Computed values

When a thin (001)-oriented layer of calcium oxide (roughly 14 angstroms thick) is calculated with HSE06, the valence band maximum below the vacuum level is 5.05 eV.
When a two-dimensional crystal of S8 Sn3 Zr1 (C2/m) (1 monolayer) is calculated with rev-vdW-DF2, the valence band maximum below the vacuum level is 6.76 eV.
When the (100) surface of Ga3AsSb2 (I-4m2) (8.4 Å film) is calculated with LDA, the valence band maximum below the vacuum level is 4.76 eV.
We ran PBE0@PBE on sodium yttrium fluoride (11-20) (R-3m) (3.9 Å thin film) and found that its valence band maximum below the vacuum level is 10.51 eV.